Formula & Space group & System & Method & Result \\
\hline
Ag$_2$Li$_4$BiSb & P4/nmm & neutral Bi on the Sb site ($\mathrm{Bi_{Sb}}$), 32-atom cell & r²SCAN+rVV10 & electronic DOS in a window of about ±0.4 eV centered on the Fermi energy 0.153 states/eV per atom \\
ZrTiSi2 & Pmn21 & neutral Ti-on-Zr antisite, 32-atom cell & r2SCAN & electronic DOS in a window of about ±0.4 eV centered on the Fermi energy 0.356 states/eV per atom \\
KMnS$_2$ & C2/c & (001) slab, 4.9 Å film & PBE & mean nearest-neighbour (NN) spacing 2.438 Å; separation of the film's two opposite outermost atomic planes 3.583 Å; shortest interatomic contact 2.109 Å \\
V$_2$ZnAl & P4/mmm & (110) slab, 3.7 Å film & PBE & surface energy 1.9 J m-2 \\
CaMgS$_2$ & R$\bar{3}$m & In dopant on a Mg site ($\mathrm{In_{Mg}}$), 1 in 7 & HSE06@PBE & calculated widest band gap in the vicinity of the Fermi level 2.380 eV; calculated occupied-unoccupied gap 0.730 eV; M$_{tot}$ per cell 1 Bohr magnetons; maximum spin magnetic moment on a single atom 0.238 Bohr magnetons \\
CsTlSnCl$_6$ & F$\bar{4}$3m & - & r2SCAN & enthalpy of mixing ΔH$_{mix}$ from the Fm$\bar{3}$m end members Tl$_2$SnCl$_6$ and Cs$_2$SnCl$_6$ 5.740 meV/atom \\
GeSiN$_2$O & P2$_1$ & (100) slab, 9.6 Å film & r²SCAN+rVV10 & CBM depth below vacuum 3.6 eV \\
NaBaPdH$_3$ & P6$_3$/mmc & Li dopant on a Na site ($\mathrm{Li_{Na}}$), 1 in 6 & PBE0@PBE & calculated widest band gap in the vicinity of the Fermi level 3.035 eV; calculated occupied-unoccupied gap 3.035 eV \\